First-principles data

[r2SCAN] CsCl-type CuPd, point defect Pt_{Cu}, 1-in-16 replacement: unit-cell parameter a = 2.991 angstrom, avg. dopant–NN distance (8 neighbors) = 2.650 angstrom, ΔV_atom/V_atom = 1.144 %
[r2SCAN] Heusler Co₂MnSi (space group Fm-3m), point defect Ag_{Si}, 1-in-8 replacement: unit-cell parameter a = 5.613 angstrom, avg. dopant–NN distance (8 neighbors) = 2.549 angstrom, ΔV_atom/V_atom = 1.497 %
[r2SCAN] Mg₃BN₃ (space group P4/mmm), point defect Si_{N} (6-fold site), 1-in-24 replacement: unit-cell parameter a = 3.126 angstrom, c-axis length = 7.965 angstrom, avg. dopant–NN distance (6 neighbors) = 2.423 angstrom, ΔV_atom/V_atom = 4.278 %
[r2SCAN] Al₅RhY (space group P4/mmm), point defect Cd_{Al} (12-fold site), x_Cd = 5%: unit-cell parameter a = 4.285 angstrom, c-axis length = 6.911 angstrom, avg. dopant–NN distance (12 neighbors) = 3.046 angstrom, ΔV_atom/V_atom = 0.934 %
[r2SCAN] HfBaP₂ (space group C2/m): unit-cell parameter a = 6.866 angstrom, unit cell dimension b = 3.965 angstrom, c-axis length = 7.575 angstrom, theoretical density = 6.383 g/cm3, average nearest-neighbour interatomic distance = 2.809 angstrom, mean bond length at the P site for 3-fold coordination = 2.686 angstrom
[r2SCAN] GaMo₂TiC₂ (space group P6₃/mmc), point defect Zn_{Ga}, 1-in-8 replacement: unit-cell parameter a = 2.992 angstrom, c-axis length = 18.60 angstrom, avg. dopant–NN distance (12 neighbors) = 2.879 angstrom, ΔV_atom/V_atom = -0.052 %
[HSE06] Li5NbO5 (space group C2/c): unit-cell parameter a = 5.645 angstrom, unit cell dimension b = 9.220 angstrom, c-axis length = 8.944 angstrom
[r2SCAN] Ga₂AsBi (space group I-42d), point defect Ge_{Bi}, x_Ge = 25%: unit-cell parameter a = 5.924 angstrom, c-axis length = 11.79 angstrom, avg. dopant–NN distance (4 neighbors) = 2.468 angstrom, ΔV_atom/V_atom = -4.162 %
[r2SCAN] thortveitite-type Sc₂Si₂O₇, point defect Pb_{Sc}, x_Pb = 25%: unit-cell parameter a = 6.683 angstrom, unit cell dimension b = 8.615 angstrom, c-axis length = 4.704 angstrom, avg. dopant–NN distance (6 neighbors) = 2.325 angstrom, ΔV_atom/V_atom = 4.017 %
[r2SCAN] Nb₃TaP₄ (space group P1), point defect Zr_{Ta}, 1-in-4 replacement: unit-cell parameter a = 4.737 angstrom, unit cell dimension b = 6.205 angstrom, c-axis length = 9.473 angstrom, avg. dopant–NN distance (6 neighbors) = 2.599 angstrom, ΔV_atom/V_atom = 1.104 %
[PBEsol] TiCrAs (space group P-62m): unit-cell parameter a = 6.554 angstrom, c-axis length = 3.292 angstrom
[r2SCAN] Cd₅MgS₂Te₄ (space group P1): unit-cell parameter a = 4.448 angstrom, unit cell dimension b = 7.733 angstrom, c-axis length = 11.81 angstrom